Simulation summary

* Mg2Au2Ag3 (C2/m), (100) surface, 4.4 Å film: MS0 density of states within about 0.2 eV of the Fermi energy 0.294 states/eV per atom
* tetragonal BaIrPtGa2(100) slab (P4/nmm, #129), thickness t = 8.7 Å: optB88-vdW density of states within about 0.2 eV of the Fermi energy 0.433 states/eV per atom
* tetragonal V4W3(101) slab (I4/mmm, #139), thickness t = 9.1 Å: GGA-PBEsol density of states within about 0.2 eV of the Fermi energy 1.062 states/eV per atom
* Ta8Au (I4/mmm), (001) surface, 5.1 Å film: r²SCAN density of states within about 0.2 eV of the Fermi energy 1.163 states/eV per atom